First-principles data

parallel bilayer of MoSi2N4 in AbBcBbA AbBcBbA stacking, at +4% biaxial strain, sites lettered from the bottom, anions in capitals by r²SCAN+rVV10 (remark: not checked against measurements) -> stacking energy relative to AbBcBbA BcCaCcB 80.33 meV per unit cell, vdW gap d_vdW (atomic plane to atomic plane) 3.568 Å